First-principles data

formula  space group  system  theory  remark  result  experimental value
ZrSnSe4  #164  Ga_{Sn} center, 1-in-4 replacement  r²SCAN+D3(BJ)  doubtful: the moment doesn't fit the electron count, so bands are partly filled on this k-mesh  computed largest gap near EF 0.453 eV; computed gap between the highest occupied and lowest unoccupied levels 0.000 eV  -
SiSSe  -  As_{Se} center in a sheet, 1-in-12 replacement  PBE+D3(BJ)  -  computed largest gap near EF 0.324 eV; computed gap between the highest occupied and lowest unoccupied levels 0.000 eV  -
Mg2SSe  Cm  neutral Se vacancy (site 2 of 3), 36-atom cell  HSE06@PBE  -  computed largest gap near EF 2.473 eV; computed gap between the highest occupied and lowest unoccupied levels 2.473 eV  -
ordered CuIn0.5Al0.5O2  #164  neutral Al_{In} center, periodic cell with 32 atoms  DFT-PBE  -  computed largest gap near EF 0.823 eV; computed gap between the highest occupied and lowest unoccupied levels 0.823 eV  -
α-cristobalite SiO2  -  B_{Si} center, 25% B-doped  PBE0  -  computed largest gap near EF 6.197 eV; computed gap between the highest occupied and lowest unoccupied levels 1.370 eV; M_tot per cell 1 μ_B; largest on-site spin moment 0.227 μ_B  undoped SiO2 (phase not stated): band gap 9.0 eV (300 K)
BiSbTe3  -  two-dimensional crystal  HSE06@PBE  -  computed largest gap near EF 1.235 eV; computed gap between the highest occupied and lowest unoccupied levels 1.235 eV  -
ilmenite NiTiO3  -  -  HSEsol  not the ground state  computed largest gap near EF 3.860 eV; computed gap between the highest occupied and lowest unoccupied levels 3.860 eV; largest on-site spin moment 1.681 μ_B  ordered moment 2.2 μB (trigonal, for Ni, 4.2 K)
Al2S3  #167  neutral S_{Al} center, periodic cell with 30 atoms  DFT (LDA)  -  computed largest gap near EF 0.561 eV; computed gap between the highest occupied and lowest unoccupied levels 0.000 eV  undoped Al2S3 (wurtzite): band gap 4.1 eV (298 K)
Mg3H4O5  P-3m1  neutral O vacancy (site 2 of 3), 48-atom cell  HSE06@PBE  -  computed largest gap near EF 5.930 eV; computed gap between the highest occupied and lowest unoccupied levels 5.930 eV  -
ordered ZnTe0.25Se0.75  #215  neutral Se_{Te} center, periodic cell with 32 atoms  GLLB-SC  -  computed largest gap near EF 1.940 eV; computed gap between the highest occupied and lowest unoccupied levels 1.940 eV  -
Bi4Sb2Te9  P-1  Sc substituting for Sb, 1 in 4  HSEsol  -  computed largest gap near EF 0.985 eV; computed gap between the highest occupied and lowest unoccupied levels 0.985 eV  -
ordered Sn0.5Si0.5O2  #3  -  TPSS  -  computed largest gap near EF 2.832 eV; computed gap between the highest occupied and lowest unoccupied levels 2.832 eV  -
Hf2ZrS2Se4  #8  Cl_{Se} center (site 4 of 4), 1-in-12 replacement  optB88-vdW  -  computed largest gap near EF 0.728 eV; computed gap between the highest occupied and lowest unoccupied levels 0.000 eV  -
galena (PbS)  Fm-3m  neutral S-on-Pb antisite, 32-atom cell  DFT-r2SCAN  -  computed largest gap near EF 0.314 eV; computed gap between the highest occupied and lowest unoccupied levels 0.076 eV  undoped PbS (Fm-3m): band gap 0.41 eV (direct)
OICl  R-3  F substituting for O, 1 in 12  DFT-PBEsol  -  computed largest gap near EF 0.835 eV; computed gap between the highest occupied and lowest unoccupied levels 0.000 eV  -
Ca3AsSb  #25  La_{Ca} center (6-fold site), (001) biaxial strain ε∥ = -1% (ordered-cell indexing), 8.33% La  DFT-HSE06  -  computed largest gap near EF 0.658 eV; computed gap between the highest occupied and lowest unoccupied levels 0.000 eV; M_tot per cell 1 μ_B; largest on-site spin moment 0.057 μ_B  -
Li2PbGeS4  #121  Sb_{Ge} center, 1-in-4 replacement  WC  -  computed largest gap near EF 1.317 eV; computed gap between the highest occupied and lowest unoccupied levels 0.000 eV  undoped Li2PbGeS4 (tetragonal, I-42m): band gap 2.41 eV
ordered Na0.5Li0.5Cl  #123  neutral V_{Cl} center (next to 4 Li and 2 Na), periodic cell with 32 atoms  HSE06@PBE  -  computed largest gap near EF 4.806 eV; computed gap between the highest occupied and lowest unoccupied levels 1.127 eV; M_tot per cell 1 μ_B; largest on-site spin moment 0.021 μ_B  -
ordered Hf0.75Zr0.25O2  #111  Y_{Zr} center, 1-in-4 replacement  DFT-PBEsol  doubtful: the moment doesn't fit the electron count, so bands are partly filled on this k-mesh  computed largest gap near EF 4.301 eV; computed gap between the highest occupied and lowest unoccupied levels 0.000 eV  -
B2SbAs  #115  -  PBE+D3(BJ)  -  computed largest gap near EF 0.832 eV; computed gap between the highest occupied and lowest unoccupied levels 0.832 eV  -
Mg3NiF8  #10  -  revPBE  -  computed largest gap near EF 2.137 eV; computed gap between the highest occupied and lowest unoccupied levels 1.550 eV  -
ordered In1.5Al0.5O3  #146  -  HSE06@PBE  -  computed largest gap near EF 3.052 eV; computed gap between the highest occupied and lowest unoccupied levels 3.052 eV  -
YOCl  P4/nmm  -  PBE0@PBE  -  computed largest gap near EF 7.181 eV; computed gap between the highest occupied and lowest unoccupied levels 7.181 eV  -
BeLa3PS4  P-43m  -  DFT-PBEsol  -  computed largest gap near EF 1.534 eV; computed gap between the highest occupied and lowest unoccupied levels 1.534 eV  -
ordered Mg0.2Hg0.2Zn0.6S  #8  neutral Hg_{Zn} center (site 1 of 3), periodic cell with 30 atoms  DFT-PBEsol  -  computed largest gap near EF 0.853 eV; computed gap between the highest occupied and lowest unoccupied levels 0.853 eV  -
B3NP2  #44  neutral B_{P} center, periodic cell with 30 atoms  HSE06@PBE  -  computed largest gap near EF 0.840 eV; computed gap between the highest occupied and lowest unoccupied levels 0.840 eV  -
ordered Al0.25Ga0.75N  #156  -  TPSS  -  computed largest gap near EF 2.300 eV; computed gap between the highest occupied and lowest unoccupied levels 2.300 eV  Al0.25Ga0.75N (alloy, amorphous): optical gap 4.1 eV (film, from transmission cutoff near 300 nm, UV-visible transmission)
Hf3S4Se2  #156  neutral Se_{S} center (site 3 of 4), periodic cell with 36 atoms  HSE03  -  computed largest gap near EF 0.903 eV; computed gap between the highest occupied and lowest unoccupied levels 0.903 eV  -
ordered Mg2Si0.5Ge0.5  #166  +1.6% biaxial epitaxial strain on (0001), i.e. {111} referred to the cubic parent cell  DFT-HSE06  -  computed largest gap near EF 0.474 eV; computed gap between the highest occupied and lowest unoccupied levels 0.474 eV  -
AlB2P3  Cmc21  -  DFT-HSE06  -  computed largest gap near EF 1.838 eV; computed gap between the highest occupied and lowest unoccupied levels 1.838 eV  -
ordered W0.5Mo0.5SeTe  #187  neutral Te_{W} center, periodic cell with 24 atoms  rev-vdW-DF2  -  computed largest gap near EF 0.260 eV; computed gap between the highest occupied and lowest unoccupied levels 0.000 eV  -
LiCl  #71  at a (110) biaxial strain of +1.6%  DFT-PBEsol  -  computed largest gap near EF 6.157 eV; computed gap between the highest occupied and lowest unoccupied levels 6.157 eV  unstrained LiCl (rock-salt, Fm-3m): band gap 9.5 eV (approximate)